Calculated properties

At the GGA-PBEsol level, tetragonal Ir1 Ru1 Si2 Y1 (I-4m2, tetragonal) shows a N(E) within ~0.4 eV of E<sub>F</sub> of 0.349 states/eV per atom, a Hill-averaged shear modulus G<sub>H</sub> of 103.8 GPa, a VRH Young's modulus of 261.0 GPa, an elastic constant C<sub>11</sub> of 318.0 GPa, an elastic constant C<sub>12</sub> of 132.3 GPa and an elastic constant C<sub>13</sub> of 106.1 GPa. According to HISS, the (100) surface of PbBiO2F (P21/m) (12.3 Å film) (remark: doubtful: it includes the strain energy of another functional's geometry) has a specific surface energy of 0.25 J/m2. According to r²SCAN+rVV10, monoclinic B4 F4 Ge1 O6 Sn1 (Cm, monoclinic) has a V/N of 9.9 Å³/atom. At the r²SCAN level, monoclinic Mn2 S6 Ti1 (C2/m, monoclinic) (remark: doubtful: it includes the strain energy of another functional's geometry) shows an enthalpy of formation of -1.04 eV per atom. According to TASK, an ultrathin sheet of rhombohedral Cl6 Cu2 Sn1 (R3, rhombohedral) (4L) (remark: doubtful) has an E<sub>vac</sub> − E<sub>CBM</sub> of 4.34 eV. At the r²SCAN level, BaSeP2O8 (C2/m) shows a Hill-averaged shear modulus G<sub>H</sub> of 40.30 GPa, a VRH Young's modulus of 100.7 GPa, a VRH Poisson's ratio of 0.249, a polycrystalline P-wave velocity of 5.449 km/s, a transverse elastic wave velocity in the polycrystal of 3.150 km/s and an elastic Debye temperature θ<sub>D</sub> of 433.6 K. At the HISS level, a (110)-oriented tetragonal Sr3 Y1 Zn4 surface (P4/mmm, tetragonal) (d<sub>slab</sub> = 7.9 Å) (remark: doubtful: it includes the strain energy of another functional's geometry) shows a specific surface energy of 0.68 J/m2. According to BEEF-vdW, orthorhombic Cr1 Mn1 Ni4 (Amm2, orthorhombic) (remark: doubtful: it includes the strain energy of another functional's geometry) has an enthalpy of mixing ΔH<sub>mix</sub> from the Amm2 end members CrNi<sub>5</sub> and CrMn<sub>5</sub> of -16.60 meV/atom. At the r²SCAN+rVV10 level, the (010) surface of In3Al2N2P3 (Imm2) (5.8 Å film) shows a specific surface energy of 1.24 J/m2. At the r²SCAN level, substitutional Ni on the Co site (Ni<sub>Co</sub>) in cubic Co4 Ir1 Nb1 (F-43m, cubic) (sublattice concentration 1/16) shows a N(E) within ~0.4 eV of E<sub>F</sub> of 0.957 states/eV per atom, a spin polarisation of the electronic states near the Fermi level of -56.86 %, a net spin magnetization integrated over the cell of 28.26 μ_B and a maximum site-projected spin moment of 1.938 μ_B. At the LDA level, a (010)-oriented orthorhombic I3 Rb1 surface (Pnma, orthorhombic) (d<sub>slab</sub> = 13.1 Å) shows an E<sub>vac</sub> − E<sub>CBM</sub> of 4.18 eV. At the HSE06 level, the (010) surface of PtNiZn3 (C2/c) (13.6 Å film) (remark: doubtful: it includes the strain energy of another functional's geometry) shows a specific surface energy of 0.90 J/m2. According to HSE12s, substitutional Pb on the Pt site (Pb<sub>Pt</sub>) in cubic Cu3 Pt1 (Pm-3m, cubic) (sublattice concentration 1/8) has a N(E) within ~0.4 eV of E<sub>F</sub> of 0.188 states/eV per atom. According to r²SCAN, substitutional Zr on the Hf site (Zr<sub>Hf</sub>) (site 2 of 4) in rhombohedral ordered Hf<sub>0.875</sub>Ti<sub>0.125</sub>C (R-3m, rhombohedral) (sublattice concentration 1/21) has a N(E) within ~0.4 eV of E<sub>F</sub> of 0.130 states/eV per atom. According to r²SCAN+D3(BJ)-ATM, orthorhombic Cl3 K2 Tl1 (Immm, orthorhombic) has an enthalpy of formation of -1.93 eV per atom. At the SevenNet-0 (machine-learned potential) level, As substituting for Te (site 2 of 2) in Cu2CdSnSTe3 (Cm) (1 in 12) shows a substitution energy of 0.62 eV. At the MS-B86bl level, cubic Bi1 Pt1 S1 (P2<sub>1</sub>3, cubic) (remark: doubtful: it includes the strain energy of another functional's geometry) shows an enthalpy of formation of -0.20 eV per atom. At the HSE06 level, a neutral Zn vacancy (V<sub>Zn</sub>) in tetragonal Ca1 Cu2 Zn2 (I4/mmm, tetragonal) (25-atom supercell, referenced to the pure elements) (remark: doubtful: it includes the strain energy of another functional's geometry) shows an energy of formation of 0.26 eV. At the rev-vdW-DF2 level, a neutral Pd antisite on the Pt site (Pd<sub>Pt</sub>) (4-fold site) in tetragonal Ca2 Ge4 Pd1 Pt3 (P-4m2, tetragonal) (30-atom supercell, referenced to the pure elements) shows an energy of formation of 0.12 eV. According to HSE06, a neutral F interstitial in LaSc2BiO6 (Pmm2) (30-atom cell, from the pure elements) has an energy of formation of -1.16 eV. At the GGA-PBEsol level, a neutral O interstitial in Cs2CaSe2 (C2/c) (30-atom cell, from the pure elements) shows an energy of formation of -1.45 eV. At the r²SCAN level, monoclinic B8 Mn1 W3 (Pm, monoclinic) shows a N(E) within ~0.4 eV of E<sub>F</sub> of 0.284 states/eV per atom, a spin polarisation of the electronic states near the Fermi level of 10.94 %, a maximum site-projected spin moment of 3.003 μ_B and an enthalpy of mixing ΔH<sub>mix</sub> from the R-3m end members MnB<sub>2</sub> and WB<sub>2</sub> of -10.71 meV/atom. According to GGA-PBEsol, a film with its surfaces parallel to the (001) planes of Co1 Ti1 (thickness of about 8 Å, with substitution of the outermost Co by Al) has an average nearest-neighbour interatomic distance of 2.435 Å, a thickness excluding van der Waals radii of 7.418 Å and a nearest-neighbour distance from a substitution site to the rest of the slab of 2.644 Å. At the r²SCAN level, monoclinic Al1 N4 Sc2 Y1 (C2/m, monoclinic) shows a theoretical maximum bandgap in the neighbourhood of the Fermi energy of 0.766 eV and a theoretical electronic gap between occupied and empty levels of 0.766 eV.